Within harmonic transition-state theory on r²SCAN+rVV10//rev-vdW-DF2, the elementary step *H2 → 2 *H on Mo(110) in the presence of 2.3 adsorbed EtCp per nm² (slab area 1.75 × 10⁻¹⁴ cm² per cell) (remark: the same calculation in rev-vdW-DF2 missed its lab check on clean surfaces' barriers; the saddle has no imaginary mode on a rigid slab; the saddle is mainly another motion than the bond's breaking) is found to have a log10 kb (s⁻¹ per site, unit coverages) at 300 °C of 0.1 and a log₁₀ of the reaction probability per gas-surface collision at 300 °C, without blocking by the layer of -0.2.
Within harmonic transition-state theory on optB88-vdW//rev-vdW-DF2, the reaction Rh(EtCp)(cod)* + O* → Rh(cyclo[CH2CH2CHCHCH2CHCHCH])(EtCp)* + OH* on Rh(111) (cod: 1,5-cyclooctadiene) (remark: the same calculation in rev-vdW-DF2 missed its lab check on barriers; an adsorbate's ring lies on the surface, and has nearly left its metal) is found to have a log10 kb (s⁻¹ per site, unit coverages) at 300 °C of -9.6.
the reaction Ru(Cp)* + O* → Ru(cyclo[CCHCHCHCH])* + OH* on Ru(0001) was studied in harmonic transition-state theory on RPBE//rev-vdW-DF2 (remark: an adsorbate's ring lies on the surface, and has nearly left its metal), where its log10 kb (s⁻¹ per site, unit coverages) at 300 °C equals 5.8.
the Si3H8* → SiH3SiHSiH3* + H* step on NiSi(111) with Ni/Si termination and a dmap precoverage of 1.9 nm⁻² (1.54 nm² cell, dmap: 1-dimethylamino-2-propoxide) was studied in harmonic transition-state theory on rev-vdW-DF2 (remark: this method missed its lab check on clean surfaces' barriers; the layer rearranges into a lower form than its reference; the layer has a lower arrangement that the search missed), where its log10 kb (s⁻¹ per site, unit coverages) at 300 °C equals 3.5.
Within harmonic transition-state theory on RPBE//rev-vdW-DF2, CHC(O)CC(O)O* + O* → CC(O)CC(O)O* + OH* on Ir(100) is found to have a log10 kb (s⁻¹ per site, unit coverages) at 300 °C of 8.7.
Within harmonic transition-state theory on r²SCAN+rVV10//rev-vdW-DF2, the SiHCl3* → SiHCl2* + Cl* step on Si-terminated t-MoSi2(112) at a C6H6 precoverage of 1.8 nm⁻² (slab area 1.65 × 10⁻¹⁴ cm² per cell) (remark: the same calculation in rev-vdW-DF2 missed its lab check on clean surfaces' barriers; an adsorbed state may be short-lived; a lower path may have been missed; the saddle is mainly another motion than the bond's breaking) is found to have a log10 kb (s⁻¹ per site, unit coverages) at 300 °C of -0.8.
Within harmonic transition-state theory on r²SCAN+rVV10//rev-vdW-DF2, chlorine transfer to the surface (SiH3Cl* → SiH3* + Cl*) on tetragonal WSi2(112) with Si termination and an initial Si adatom density of 14.5 nm⁻² (slab area 1.24 × 10⁻¹⁴ cm² per cell) (remark: the same calculation in rev-vdW-DF2 missed its lab check on clean surfaces' barriers; the surface itself rearranges; the search may have missed a lower arrangement of the layer) is found to have a log10 kb (s⁻¹ per site, unit coverages) at 300 °C of -4.9.
Within harmonic transition-state theory on RPBE//rev-vdW-DF2, the surface dissociation step RuH(PF3)* + * → Ru(PF3)* + H* on Al/Ru-terminated RuAl(110) (remark: the barrier may be far too high, as the path may not begin at the reactant's lowest pose) is found to have a log10 kb (s⁻¹ per site, unit coverages) at 300 °C of 10.9.
Within harmonic transition-state theory on rev-vdW-DF2, the surface dissociation step CHNH* + * → CNH* + H* on Si/Ti-terminated Ti5Si3(0001) (remark: this method missed its lab check on barriers; the program warned about an electronic state; an adsorbed atom has sunk below the surface; the barrier may be too low, as DFT didn't follow the whole path) is found to have a log10 kb (s⁻¹ per site, unit coverages) at 300 °C of -4.3.
Within harmonic transition-state theory on rev-vdW-DF2, AlH(CH3)2(ads) → AlH(CH3)(ads) + CH3(ads) on Al-terminated CuAl2(001) (θ phase) precovered with 2.2×10¹⁴ dmap per cm² (1.83 nm² cell, dmap: 1-dimethylamino-2-propoxide) (remark: this method missed its lab check on clean surfaces' barriers; the surface itself rearranges; the layer rearranges into a higher form than its reference, and a lower one may exist) is found to have a log10 kb (s⁻¹ per site, unit coverages) at 300 °C of 5.4 and a log₁₀ of the reaction probability per gas-surface collision at 300 °C, without blocking by the layer of -1.3.